Calculated properties

With LDA on r2SCAN+rVV10 geometries, we obtain for a free-standing (110) film of 4 cation layers cut from α-PbO2-type (Pbcn) TiO2 (indexed on a 4.5 × 5.5 × 4.9 Å cell, with 2 H2O taken up on each face per 35 Å² cell) (remark: not checked against measurements; these methods wrongly put other TiO2 phases below rutile) a relative energy (bulk P42/mnm rutile plus free H$_{2}$O at 0 K taken as zero) of -138.3 meV per cation and a total energy of the uncleaved crystal relative to that of bulk rutile (space group P42/mnm) of -28.2 meV per cation.